Calculated properties

Formula  Space group  Method  Remark  Energy relative to the hcp structure [meV/atom]
bcc Ti  -  MEAM (force field)  -  23.82
Mg  R$\bar{3}$m, no. 166  PBEsol  doubtful: it includes the strain energy of another functional's geometry  5.25
body-centered cubic Ru  -  PBE  doubtful: it includes the strain energy of another functional's geometry  625.8
Tl  Fm-3m  WC  doubtful: it includes the strain energy of another functional's geometry  19.00
bcc Pt  -  LDA (VWN)  doubtful: it includes the strain energy of another functional's geometry  66.45